Calculated properties

| Crystal | System | Method | Eckart-barrier tunneling enhancement factor at the highest saddle point at 100 °C | Eckart-barrier tunneling enhancement factor at the highest saddle point at 200 °C | Eckart-barrier tunneling enhancement factor at the highest saddle point at 300 °C | Eckart-barrier tunneling enhancement factor at the highest saddle point at 400 °C |
|---|---|---|---|---|---|---|
| protonolysis reaction Pt(CH2CHCH2)2(g) + CH3CH2OH(g) → Pt(CH2CHCH2)(CH3CH2O)(g) + CH3CHCH2(g) | - | ωB97M-V//ωB97X-D3(BJ) | 1 | 1 | 1 | 1 |
| gas-phase protolysis W((CH3)3CN)2(N(CH3)2)2 + CH3OH → W((CH3)3CN)2(N(CH3)2)(CH3O) + HN(CH3)2 | - | ωB97M-V//ωB97X-D3(BJ) | 1.2 | 1.1 | 1.1 | 1.1 |
| silyl-transfer reaction MoO2I2 + SiH2Cl2 → MoO2(SiHCl2)I + HI in the gas phase | - | ωB97M-V//ωB97X-D3(BJ) | 1 | 1 | 1 | 1 |
| gas-phase ligand exchange WH2Cp2 + Al(N(CH3)2)3 → WH(N(CH3)2)Cp2 + AlH(N(CH3)2)2 | - | ωB97M-V//ωB97X-D3(BJ) | 1.1 | 1 | 1 | 1 |
| silyl-transfer reaction MoO2F2 + Si2Cl6 → MoO2(SiCl3)F + SiCl3F in the gas phase | - | ωB97M-V//ωB97X-D3(BJ) | 1 | 1 | 1 | 1 |
| gas-phase ligand-exchange reaction WOF4 + Ga(CH3)3 → WO(CH3)F3 + Ga(CH3)2F | - | ωB97M-V//ωB97X-D3(BJ) | 1 | 1 | 1 | 1 |
| protonolysis reaction Si(CH3)4(g) + CH3SH(g) → Si(CH3)3(SCH3)(g) + CH4(g) | - | ωB97M-V//ωB97X-D3(BJ) | 1.7 | 1.4 | 1.2 | 1.2 |
| the gas-phase ligand exchange GeCl2(CH3)2 + Al(CH3)3 → GeCl(CH3)3 + Al(CH3)2Cl | - | ωB97M-V//ωB97X-D3(BJ) | 1 | 1 | 1 | 1 |
| gas-phase protolysis Ti(N(CH3)2)2Cl2 + CH3OH → Ti(N(CH3)2)(CH3O)Cl2 + HN(CH3)2 | - | ωB97M-V//ωB97X-D3(BJ) | 1 | 1 | 1 | 1 |
| gas-phase abstraction NbH3Cp2 + NH2 → NbH2Cp2 + NH3 | - | ωB97M-V//ωB97X-D3(BJ) | 1 | 1 | 1 | 1 |
| the gas-phase reaction Hf(MeCp)2(CH3)2 + Si(OH)(CH3)(OSiH3)2 → Hf(OSi(CH3)(OSiH3)2)(MeCp)2(CH3) + CH4 | second reactant: a molecular model of a silanol beside a methyl; surface modeled: a low-k organosilicate | ωB97M-V//ωB97X-D3(BJ) | 1 | 1 | 1 | 1 |
| gas-phase ligand-exchange reaction GeH3CH3 + Al(CH3)3 → GeH2(CH3)2 + AlH(CH3)2 | - | ωB97M-V//ωB97X-D3(BJ) | 1.1 | 1 | 1 | 1 |
| gas-phase ligand-exchange reaction Sn(CH3)4 + Si2H6 → SnH(CH3)3 + CH3SiH2SiH3 | - | ωB97M-V//ωB97X-D3(BJ) | 1.1 | 1.1 | 1 | 1 |
| gas-phase protolysis YCp3 + N2H4 → Y(NH2NH)Cp2 + CpH | - | ωB97M-V//ωB97X-D3(BJ) | 1.7 | 1.4 | 1.3 | 1.2 |
| gas-phase addition MoO2(acac)2 + CH3OH → MoO(CH3O)(acac)2(OH) | acac: acetylacetonate | ωB97M-V//ωB97X-D3(BJ) | 3.8 | 2.1 | 1.7 | 1.4 |
| formation of Ta(CH2)(CH3)2Cl2 and HBr from Ta(CH3)3Cl2 and a free Br atom via gas-phase abstraction | - | ωB97M-V//ωB97X-D3(BJ) | 1 | 1 | 1 | 1 |